Crystal; Symmetry; System; Functional; Remark; ¹³C Fermi contact term a [MHz]; ¹³C anisotropic hyperfine parameter b (A∥ = a + 2b) [MHz]; Voronoi spin population of the atom [electrons]
diamond (carbon); -; complex formed by substitutional aluminum and a native carbon interstitial, charge -2, spin 1/2, about Cs symmetry, nucleus: C with 3 C at 1.32 to 1.44 Å and 1 Al at 2.04 Å, part of the defect, 1.32 Å from the atom with the most spin; DD-PBE0 on HSE06 geometries; -; -23.8; -2.19; 0.002
4H-SiC; P63mc; Au on Si's site, 4H polytype, charge +1, spin 1, on the hexagonal site of Si, about Cs symmetry, nucleus: C with 3 Si at 1.86 Å and 1 Au at 2.14 Å, with the most spin; PBEsol on HSE06 geometries; the ground state is unsure; 15.7; 13.3; 0.317